Simulation summary

Compound; Case; Functional; Remark; Pd 3d5/2 core-level binding energy relative to E_F (calibrated against one experimental peak) [eV]; XPS chemical shift of Pd 3d5/2 from the substrate component [eV]
bare Pd(111); "surface Pd atom (bonded to 9 Pd, and to C of the adsorbate; 0.2 Å above the adsorbate-free surface's top heavy atom; one of 5 alike) beside reacted Mo(CO)6 (split into C5MoO5 (on Pd) and CO (on Pd)), coverage 0.95 per nm²"; RPBE ΔSCF on r2SCAN+rVV10 geometries; "its lab check passed, but had no case like this; other products may be lower"; 335.57; 0.49